Calculated properties

Within HSE06 (partly with r2SCAN force constants) + T-matrix and Boltzmann transport, Ba on Si's site in 4H-SiC [P63mc] (4H polytype, quasi-cubic (k) Si site, charge -2, no free-carrier scattering, averaged over directions) (remark: the same calculation in r2SCAN missed its lab check on dopants that give free carriers; the defect's scattering is probably a little low; rough, as it's largely extrapolated to long waves; from a small supercell, whose images affect the defect strongly) is found to have a lattice part of the thermal conductivity at room temperature with 1 × 10²¹ defects per cm³ of 36.4 W m-1 K-1.
Y_C in diamond (C) (neutral, 1 unpaired electron) was studied in PBEsol (partly with r2SCAN force constants) + T-matrix and Boltzmann transport (remark: the same calculation in r2SCAN missed its lab check; leaves out scattering by the defect's spin or reorientation; from a small supercell, whose images affect the defect strongly; rough, as an atom is too loosely held to be harmonic; rough, as its distortion may be an artifact of one k-point), where its lattice thermal conductivity at room temperature for a defect concentration of 1 × 10¹⁷ cm⁻³ equals 2290 W m-1 K-1, its k_L (300 K, defect conc. 1e18 cm⁻³) equals 2080 W m-1 K-1, its lattice thermal conductivity at room temperature for a defect concentration of 1 × 10¹⁹ cm⁻³ equals 1260 W m-1 K-1 and its κ_L at room temperature with 1 × 10²⁰ defects/cm³ equals 328 W m-1 K-1.
Li_i in cubic BAs [F-43m, no. 216] (charge +1, no free-carrier scattering) was studied in r2SCAN + T-matrix and Boltzmann transport (remark: this method missed its lab check on dopants that give free carriers), where its lattice thermal conductivity at room temperature for a defect concentration of 1 × 10¹⁷ cm⁻³ equals 1440 W m-1 K-1, its k_L (300 K, defect conc. 1e18 cm⁻³) equals 1360 W m-1 K-1, its lattice thermal conductivity at room temperature for a defect concentration of 1 × 10¹⁹ cm⁻³ equals 907 W m-1 K-1, its κ_L at room temperature with 1 × 10²⁰ defects/cm³ equals 326 W m-1 K-1 and its lattice part of the thermal conductivity at room temperature with 1 × 10²¹ defects per cm³ equals 119 W m-1 K-1.
Within PBEsol (partly with r2SCAN force constants) + T-matrix and Boltzmann transport, Ge_In in ZnInGaO4 [R3m, no. 160] (ordered model, charge +1, no free-carrier scattering, averaged over directions) (remark: the same calculation in r2SCAN missed its lab check on dopants that give free carriers; the defect's scattering is probably a little low; the real, disordered material conducts heat much less well) is found to have a lattice thermal conductivity at room temperature for a defect concentration of 1 × 10¹⁷ cm⁻³ of 23.2 W m-1 K-1, a k_L (300 K, defect conc. 1e18 cm⁻³) of 23.2 W m-1 K-1, a lattice thermal conductivity at room temperature for a defect concentration of 1 × 10¹⁹ cm⁻³ of 23.0 W m-1 K-1, a κ_L at room temperature with 1 × 10²⁰ defects/cm³ of 21.5 W m-1 K-1 and a lattice part of the thermal conductivity at room temperature with 1 × 10²¹ defects per cm³ of 15.7 W m-1 K-1.
Within PBEsol (partly with r2SCAN force constants) + T-matrix and Boltzmann transport, Mo_Ga in cubic GaAs (charge -1, no free-carrier scattering, 1e20 defects/cm³) (remark: the same calculation in r2SCAN missed its lab check on dopants that give free carriers; the defect's scattering is probably a little low; the change in the bonds probably reaches beyond the atoms calculated; from a small supercell, whose images affect the defect strongly; sensitive to a small gap between the defect's levels) is found to have a phonon thermal conductivity at room temperature with defect-induced force-constant changes but no mass difference of 28.8 W m-1 K-1.
Within PBEsol (partly with r2SCAN force constants) + T-matrix and Boltzmann transport, Ir_Si in diamond cubic Si (neutral, 1 unpaired electron) (remark: the same calculation in r2SCAN missed its lab check; leaves out scattering by the defect's spin or reorientation; rough, as its electronic state depends on the k-points) is found to have a lattice thermal conductivity at room temperature for a defect concentration of 1 × 10¹⁷ cm⁻³ of 129 W m-1 K-1, a k_L (300 K, defect conc. 1e18 cm⁻³) of 117 W m-1 K-1, a lattice thermal conductivity at room temperature for a defect concentration of 1 × 10¹⁹ cm⁻³ of 85.9 W m-1 K-1 and a κ_L at room temperature with 1 × 10²⁰ defects/cm³ of 40.9 W m-1 K-1.
Within HSE06 (partly with r2SCAN force constants) + T-matrix and Boltzmann transport, B_i in bixbyite In2O3 [Ia-3, no. 206] (charge +3, no free-carrier scattering) (remark: the same calculation in r2SCAN missed its lab check on dopants that give free carriers; the defect's scattering is probably a little low) is found to have a lattice thermal conductivity at room temperature for a defect concentration of 1 × 10¹⁷ cm⁻³ of 12.8 W m-1 K-1, a k_L (300 K, defect conc. 1e18 cm⁻³) of 12.7 W m-1 K-1, a lattice thermal conductivity at room temperature for a defect concentration of 1 × 10¹⁹ cm⁻³ of 12.2 W m-1 K-1 and a κ_L at room temperature with 1 × 10²⁰ defects/cm³ of 9.45 W m-1 K-1.
Re_Ge in diamond-cubic Ge (charge -1, no free-carrier scattering, 1e20 defects/cm³) was studied in PBEsol (partly with r2SCAN force constants) + T-matrix and Boltzmann transport (remark: the same calculation in r2SCAN missed its lab check on dopants that give free carriers; the host's gap nearly or wholly closes in this functional), where its κ_L (300 K, defect mass perturbation only) equals 35.0 W m-1 K-1 and its phonon thermal conductivity at room temperature with defect-induced force-constant changes but no mass difference equals 37.6 W m-1 K-1.
Within PBEsol (partly with r2SCAN force constants) + T-matrix and Boltzmann transport, Bi_P in cubic InP [F-43m, no. 216] (neutral, 1e20 defects/cm³) (remark: the same calculation in r2SCAN missed its lab check) is found to have a lattice thermal conductivity κ_L at room temperature for a boundary mean free path of 20 nm of 3.49 W m-1 K-1, a lattice thermal conductivity κ_L at room temperature for a boundary mean free path of 100 nm of 7.02 W m-1 K-1 and a lattice thermal conductivity κ_L at room temperature for a boundary mean free path of 1000 nm of 12.0 W m-1 K-1.
Within r2SCAN + T-matrix and Boltzmann transport, Er_Ga in α-GaN (neutral, 1e20 defects/cm³) (remark: this method missed its lab check) is found to have a 300 K lattice thermal conductivity k_⊥c of 99.7 W m-1 K-1 and a κ_ph(300 K) along c of 97.1 W m-1 K-1.
Within PBEsol (partly with r2SCAN force constants) + T-matrix and Boltzmann transport, Fe_i in periclase (MgO) (charge +2, 4 unpaired electrons, no free-carrier scattering) (remark: the same calculation in r2SCAN missed its lab check on dopants that give free carriers; the defect's scattering is probably a little low; leaves out scattering by the defect's spin or reorientation) is found to have a lattice thermal conductivity at room temperature for a defect concentration of 1 × 10¹⁷ cm⁻³ of 54.2 W m-1 K-1, a k_L (300 K, defect conc. 1e18 cm⁻³) of 53.7 W m-1 K-1, a lattice thermal conductivity at room temperature for a defect concentration of 1 × 10¹⁹ cm⁻³ of 49.5 W m-1 K-1, a κ_L at room temperature with 1 × 10²⁰ defects/cm³ of 31.1 W m-1 K-1 and a lattice part of the thermal conductivity at room temperature with 1 × 10²¹ defects per cm³ of 11.0 W m-1 K-1.
Within r2SCAN + T-matrix and Boltzmann transport, Fe_Al in α-Al2O3 [R-3c, no. 167] (charge +2, 3 unpaired electrons, no free-carrier scattering, 1e20 defects/cm³, averaged over directions) (remark: this method missed its lab check on dopants that give free carriers; leaves out scattering by the defect's spin or reorientation) is found to have a κ_L (300 K, defect mass perturbation only) of 36.4 W m-1 K-1.
The oxygen monovacancy (V_O) in beta-Ga2O3 [C2/m, no. 12] (threefold (two octahedral Ga neighbors) O site, charge +2, no free-carrier scattering, 1e20 defects/cm³, averaged over directions) was studied in r2SCAN + T-matrix and Boltzmann transport (remark: this method missed its lab check on dopants that give free carriers; the defect's scattering is probably a little low; a lower structure may have been missed; this charge state may not be the stable one), where its lattice thermal conductivity κ_L at room temperature for a boundary mean free path of 20 nm equals 4.82 W m-1 K-1, its lattice thermal conductivity κ_L at room temperature for a boundary mean free path of 100 nm equals 7.08 W m-1 K-1 and its lattice thermal conductivity κ_L at room temperature for a boundary mean free path of 1000 nm equals 10.2 W m-1 K-1.
P_Al in 2H-AlN (neutral, averaged over directions) was studied in r2SCAN + T-matrix and Boltzmann transport (remark: this method missed its lab check), where its lattice thermal conductivity at room temperature for a defect concentration of 1 × 10¹⁷ cm⁻³ equals 343 W m-1 K-1, its k_L (300 K, defect conc. 1e18 cm⁻³) equals 332 W m-1 K-1, its lattice thermal conductivity at room temperature for a defect concentration of 1 × 10¹⁹ cm⁻³ equals 273 W m-1 K-1, its κ_L at room temperature with 1 × 10²⁰ defects/cm³ equals 140 W m-1 K-1 and its lattice part of the thermal conductivity at room temperature with 1 × 10²¹ defects per cm³ equals 49.1 W m-1 K-1.
P_N in wurtzite InN [P6_3mc, no. 186] (neutral, averaged over directions) was studied in PBEsol (partly with r2SCAN force constants) + T-matrix and Boltzmann transport (remark: the same calculation in r2SCAN missed its lab check; the host's gap nearly or wholly closes in this functional), where its lattice thermal conductivity at room temperature for a defect concentration of 1 × 10¹⁷ cm⁻³ equals 112 W m-1 K-1, its k_L (300 K, defect conc. 1e18 cm⁻³) equals 111 W m-1 K-1, its lattice thermal conductivity at room temperature for a defect concentration of 1 × 10¹⁹ cm⁻³ equals 101 W m-1 K-1, its κ_L at room temperature with 1 × 10²⁰ defects/cm³ equals 65.0 W m-1 K-1 and its lattice part of the thermal conductivity at room temperature with 1 × 10²¹ defects per cm³ equals 27.4 W m-1 K-1.
Within PBEsol (partly with r2SCAN force constants) + T-matrix and Boltzmann transport, Na_Zn in wurtzite ZnO (charge -1, no free-carrier scattering, 1e20 defects/cm³) (remark: the same calculation in r2SCAN missed its lab check on dopants that give free carriers; the defect's scattering is probably a little low) is found to have a 300 K lattice thermal conductivity k_⊥c of 37.7 W m-1 K-1 and a κ_ph(300 K) along c of 40.5 W m-1 K-1.